DFT results

CsCrSb<sub>2</sub>S<sub>7</sub> in C2, monoclinic, spins 120° spiral by DFT-PBEsol → average distance from each atom to its closest neighbor 2.467 angstrom
NaCuHgSiS<sub>4</sub> in I-4, tetragonal, on the lattice of CuAgHgSiS4 by DFT-HSE06 → average distance from each atom to its closest neighbor 2.263 angstrom, ⟨d<sub>NN</sub>⟩ (Na site, 4-fold coordination) 2.605 angstrom
ordered Sc<sub>0.6</sub>Ga<sub>0.4</sub>N in I-4m2, tetragonal, -3.6% biaxial strain in the (001) plane, other dimensions held by DFT-r2SCAN → average distance from each atom to its closest neighbor 1.990 angstrom, min. N–1NN distance 1.933 angstrom, maximum first-shell bond length around nitrogen 2.051 angstrom
C15 ZrCr<sub>2</sub>, +3% biaxial strain in the (111) plane, other dimensions held by DFT-r2SCAN → average distance from each atom to its closest neighbor 2.674 angstrom, min. Zr–1NN distance 2.956 angstrom, maximum first-shell bond length around zirconium 3.149 angstrom
PdAlCl<sub>6</sub> in P-1, triclinic, on the lattice of PdGaCl6 by DFT-r2SCAN → average distance from each atom to its closest neighbor 2.321 angstrom, ⟨d<sub>NN</sub>⟩ (Al site, 6-fold coordination) 2.345 angstrom
HfO<sub>2</sub> in P4<sub>2</sub>/mnm, tetragonal, on the lattice of TaO2 by DFT-PBEsol → average distance from each atom to its closest neighbor 2.016 angstrom, ⟨d<sub>NN</sub>⟩ (Hf site, 6-fold coordination) 2.037 angstrom
MgLa2Cu3Al4 in P-4m2, -3.6% biaxial strain in the (100) plane, other dimensions held by DFT-r2SCAN → average distance from each atom to its closest neighbor 2.596 angstrom, min. Al–1NN distance 2.371 angstrom, maximum first-shell bond length around aluminum 2.636 angstrom
EuGaSi in P6<sub>3</sub>/mmc, hexagonal, on the lattice of EuGaGe by DFT-PBEsol → average distance from each atom to its closest neighbor 2.678 angstrom, ⟨d<sub>NN</sub>⟩ (Si site, 3-fold coordination) 2.454 angstrom
GaBiC in R-3m, rhombohedral, on the lattice of GaBiO by r2SCAN+rVV10 → average distance from each atom to its closest neighbor 2.388 angstrom, ⟨d<sub>NN</sub>⟩ (C site, 4-fold coordination) 2.045 angstrom
CaAl<sub>2</sub>Sb in P4/mmm, tetragonal, on the lattice of CaIn2Sb by DFT-r2SCAN (remark: doubtful: the k-mesh, or the interpolation on it, may be too coarse) → average distance from each atom to its closest neighbor 3.209 angstrom
Mn<sub>3</sub>Ag<sub>4</sub>In in I4/mmm, tetragonal, on the lattice of Mn3Pd4In by DFT-PBEsol → average distance from each atom to its closest neighbor 2.678 angstrom, ⟨d<sub>NN</sub>⟩ (Ag site, 12-fold coordination) 2.781 angstrom
LuScTa<sub>2</sub>O<sub>8</sub> in P2, monoclinic, +1.5% biaxial strain in the (100) plane, other dimensions held by DFT-r2SCAN → average distance from each atom to its closest neighbor 1.979 angstrom, min. Sc–1NN distance 2.133 angstrom, maximum first-shell bond length around scandium 2.225 angstrom